First-principles data

compound & space group & case & theory & remark & result \\
\hline
Mg3Y3LuCo2 & Pm & - & DFT (PBEsol) & - & energy of formation -0.16 eV/atom \\
BaSrNCl & R3m, #160 & (11-20)-oriented surface, 11.8 Å thick film & HSE06 hybrid DFT & - & mean distance to the nearest neighbour 2.603 Å; distance between the film's outermost nuclei 10.39 Å; shortest distance between two atoms 2.397 Å \\
Zn6TeS5 & P31m, #157 & - & Stillinger-Weber (force field) & - & volume 21.3 Å³/atom \\
FePt2Au & R-3m, #166 & (11-20)-oriented surface, 8.3 Å thick film & r2SCAN meta-GGA & - & density of states within about 0.2 eV of the Fermi level 0.597 states/eV per atom; spin polarisation near the Fermi level -53.72 %; largest spin moment on one atom 3.380 μB \\
Zr5SeS3 & Cm, #8 & - & AM05 & - & density of states within about 0.4 eV of the Fermi level 0.646 states/eV per atom \\
Ta2NbN3 & P6_3/mmc, #194 & Pb_Ta, 1/16 substitution & r²SCAN+SOC & - & substitution energy 6.62 eV \\
Ta3NbN4 & Imm2 & (100) surface, 7.3 Å film & PET-MAD-S 1.6 (machine-learned potential) & - & surface energy 3.38 J/m2 \\
GaSi2P & I-42d & - & DFT (PBEsol) & - & calculated band gap 0.58 eV \\
Nb4W2Si3Ge & Amm2, #38 & - & DFT-LDA & - & energy of formation -0.46 eV/atom \\
WVO4 & Pmn21 & (100) surface, 4.2 Å film & DFT (PBEsol) & - & net moment 0.10 μB/atom \\
Ba2YS3 & P-3m1, #164 & (11-20)-oriented surface, 12.5 Å thick film & HISS & - & calculated band gap 0.00 eV \\
NbAu4 & - & (0001)-oriented film, ~12 Å thick ({111} of the parent cubic lattice), outermost Au replaced by Hg & HSE06 hybrid DFT & - & density of states within about 0.2 eV of the Fermi level 0.416 states/eV per atom \\
VCo3Ni2 & C2/m, #12 & - & SevenNet-0 (machine-learned potential) & doubtful: it relaxed to a cell whose proportions differ from the given one's by over 8% & shear modulus (Hill average) 55.79 GPa; Young's modulus (Hill average) 150.3 GPa; highest zone-centre vibration of the computed cell 282.9 cm⁻¹; energy of mixing from VNi5 and VCo5 in the C2/m structure 22.53 meV/atom; Poisson's ratio (Hill average) 0.347; longitudinal speed of sound in a polycrystal 5.194 km/s \\
In6P4AsSb & P3m1, #156 & neutral Sb_In (site 5 of 6), pure-element reservoirs, 36-atom supercell & N12 & - & defect formation energy 1.63 eV \\
Zr6CoSn2 & P-62m, #189 & neutral Co_Zr (14-fold site), 27-atom simulation cell & HISS & doubtful: the cells may be in different spin or electronic states, so their differences needn't come from the stated change & density of states within about 0.4 eV of the Fermi level 0.581 states/eV per atom \\
Pd8As2P & C2/m, #12 & (100)-oriented surface, 13.5 Å thick film & HSE06 hybrid DFT & doubtful: it includes the strain energy of another functional's geometry & surface energy 1.21 J/m2 \\